compound & symmetry & system & functional & remark & result \\
\hline
α-cristobalite SiO₂(101) slab bearing 4.9 single silanols (≡Si-OH) per square nanometer of surface & - & band of the rock of CH3 bonded to N (mixed with the antisymmetric deformation of CH3 bonded to N; the highest in wavenumber of 3 such; 3 modes per cell) at the reacting site after the step La-O-H* + Hf(NMe2)4 → La-O-Hf(NMe2)3* + HNMe2 (earlier: LaCp3 binds at O-H and loses Cp as CpH, then H2O replaces the grafted group's Cp with OH, releasing CpH (twice)), lateral cell size 1.6 nm² & PBEsol & not checked against measurements; another conformer than in r2SCAN+rVV10; other bonds also changed, which the equation doesn't show; the product may have lower forms; rough, from few k-points & sum of the two in-plane components of the infrared intensity per cell 120 km/mol \\
gas-phase conversion of NbBr₅ to Nb(SiCl₃)Br₄ via silylation by SiHCl₃ with release of HBr & - & - & transition-state theory with Eckart tunneling on r2SCAN-D4//ωB97X-D3(BJ) & not checked against measurements & common logarithm of the high-pressure limiting rate coefficient in cm³ molecule⁻¹ s⁻¹ at 100 °C -32.5; common logarithm of the high-pressure limiting rate coefficient in cm³ molecule⁻¹ s⁻¹ at 200 °C -29.0; common logarithm of the high-pressure limiting rate coefficient in cm³ molecule⁻¹ s⁻¹ at 300 °C -26.7; common logarithm of the high-pressure limiting rate coefficient in cm³ molecule⁻¹ s⁻¹ at 400 °C -25.0 \\
amorphous oxide of In and Zn in the atomic ratio 5:1 & - & O atom (bonded to 4 In; 2.86 Å from the defect) at an O vacancy (charge +2; the missing O was bonded to 2 In and 1 Zn; nearest metals Zn at 2.3 Å, In at 2.5 Å, In at 2.9 Å, Zn at 3.2 Å and In at 3.2 Å) & r2SCAN & such values missed their lab check; a learned potential made the glass & C_Q(¹⁷O) 4.20 MHz; ηQ 0.43 \\
3C-silicon carbide & F4̄3m, #216 & substitutional platinum on the silicon site (PtSi), total magnetic moment 0 μB for q = +2 and 1 μB for q = +1 & HSE06 + one-dimensional multiphonon theory & the same atoms are lower as another defect; the carrier changes its orbital on the way; such values missed their lab check badly, and real capture can be far faster & hole capture cross section by direct multiphonon emission at 300 K for the defect in charge state +1 6.1e-19 cm²; hole capture cross section by direct multiphonon emission at 150 K for the defect in charge state +1 1.1e-19 cm²; hole capture cross section by direct multiphonon emission at 450 K for the defect in charge state +1 1.7e-18 cm²; direct multiphonon rate coefficient for hole capture at T = 300 K into the defect with initial charge q = +1 5.4e-12 cm³/s; Ea of the hole-capture cross-section σp(T) around 300 K (initial charge state q = +1) 0.06 eV \\